Simulation summary

[r2SCAN+rVV10] W-terminated WC(0001), bare, tetrakis(dimethylamido)hafnium adsorbed on a full inhibitor layer of (dimethylamino)trimethylsilane (bound by SiMe3(NMe2) → SiC4H12N* + CH3*; 1.1 per nm²), slab cell with a surface area of 0.88 nm²: shortest distance from the molecule's H to the surface's W = 2.49 Å, height of the precursor's Hf above the undisturbed layer's top heavy atom = 2.6 Å, net Bader charge of the adsorbed molecule = -0.04 e
[r2SCAN+rVV10] bare tungsten(110), bis(diethylamino)silane adsorbed on a full inhibitor layer of aniline (bound by aniline → C6H6N* + ½ H2; 2.7 per nm²), less one molecule per cell,, slab cell with a surface area of 1.48 nm²: shortest distance from the molecule's H to the surface's W = 1.82 Å, shortest distance from the molecule's Si to the surface's W = 2.55 Å, height of the precursor's Si above the undisturbed layer's top heavy atom = -0.4 Å, net Bader charge of the adsorbed molecule = -0.71 e
[r2SCAN+rVV10] TiN(111) with a complete layer of O on the next layer's N sites and H on every third O, carrying the product of O-H* + WCl5 → O-WCl4* + HCl, H2 adsorbed, slab cell with a surface area of 0.93 nm² (remark: the precursor's own reaction is doubtful): shortest distance from the molecule's H to the surface's W = 2.10 Å, elongation of the molecule's most stretched H-H bond on adsorption = 4 %, net Bader charge of the adsorbed molecule = 0.04 e